DFT results

a free-standing (010) film of 6 cation layers cut from polar orthorhombic (Pca21) HfO2, polar axis c, 2×1 cell, bare, doped with 1 Si for Hf per 53 Å² cell, dopants in the outermost cation layer at the face with the higher vacuum level before doping
functional: one-shot HSE06 on r²SCAN+rVV10 orbitals and geometries
remark: not checked against measurements
ΔE_sol (reactant α-cristobalite, product m-HfO2): -0.289 eV per Si